Calculated properties

SnGa2MgAs4 (space group I-42m, tetragonal), Ge substitutional on Ga (Ge_Ga), on 1 of 8 sublattice sites by vdW-DF-cx (remark: doubtful: it includes the strain energy of another functional's geometry) → substitution energy 1.03 eV
ordered Sn0.25Ge0.75 (space group I-42d, tetragonal), In substitutional on Sn (In_Sn), on 1 of 8 sublattice sites by r2SCAN → substitution energy 0.27 eV
Cu2AgSbTe4 (space group I-42m, tetragonal), As substitutional on Te (As_Te), on 1 of 20 sublattice sites by optB88-vdW (remark: doubtful: it includes the strain energy of another functional's geometry) → substitution energy 0.45 eV
Ca2Pt3AlSi4 (space group C222), Ir substituting for Pt (4-fold site), 1 in 9 by HSE06 → substitution energy 0.52 eV
ordered Ga0.8Al0.2Sb (space group I-4m2, tetragonal), Se substitutional on Sb (Se_Sb) (site 1 of 3), on 1 of 15 sublattice sites by PET-OMat-S (machine-learned potential) → substitution energy -0.50 eV
CuHf2As4 (space group P-4m2, tetragonal), Zn substitutional on Cu (Zn_Cu), on 1 of 4 sublattice sites by PBEsol (remark: doubtful) → substitution energy 0.38 eV
L12 Al3Ti, Cd substitutional on Ti (Cd_Ti), on 1 of 8 sublattice sites by HSE06 (remark: doubtful: it includes the strain energy of another functional's geometry) → substitution energy 2.96 eV
SrTa4O11 (space group P6322), Au substituting for Ta (site 1 of 2), 1 in 8 by r2SCAN → substitution energy 12.44 eV
CaC6 (space group P63/mmc, hexagonal), Zr substitutional on Ca (Zr_Ca), on 1 of 8 sublattice sites by r2SCAN (remark: doubtful) → substitution energy 1.25 eV
AlAgS2 (space group P3m1, trigonal), Hg substitutional on Ag (Hg_Ag), on 1 of 9 sublattice sites by HSE06 (remark: doubtful: it includes the strain energy of another functional's geometry) → substitution energy 1.42 eV
Al2In5Sb7 (space group Cm, monoclinic), Hg substitutional on Al (Hg_Al) (site 1 of 2), on 1 of 6 sublattice sites by r2SCAN → substitution energy 0.91 eV
CuCaO2 (space group P4/mmm, tetragonal), F substitutional on O (F_O), on 1 of 16 sublattice sites by optPBE-vdW (remark: doubtful: it includes the strain energy of another functional's geometry) → substitution energy -1.33 eV
Cr2Ti (space group Fd-3m, cubic), Hf substitutional on Ti (Hf_Ti), on 1 of 8 sublattice sites by SevenNet-l3i5 (machine-learned potential) → substitution energy 0.13 eV
Ta4Nb3V (space group P4/mmm), Pb substituting for Nb (14-fold site), 1 in 12 by r2SCAN+SOC → substitution energy 0.48 eV
TiAg4Te4 (space group I-42m, tetragonal), Hf substitutional on Ti (Hf_Ti), on 1 of 4 sublattice sites by vdW-DF-cx (remark: doubtful: it includes the strain energy of another functional's geometry) → substitution energy -0.36 eV
TiNb2Mo (space group Fm-3m), W substituting for Nb, 1 in 32 by rMS-RPBEl (remark: doubtful: it includes the strain energy of another functional's geometry) → substitution energy -0.04 eV